Computed values

r²SCAN+SOC run on CdZn₃S₄ (010) (Cm), thickness t = 7.7 Å (remark: doubtful: it includes the strain energy of another functional's geometry) finished: γ_surf = 0.44 J m⁻²
DFT (r2SCAN) run on Au3Sn2Sb (C2/c), (100) surface, 10.2 Å film finished: γ_surf = 0.45 J m⁻²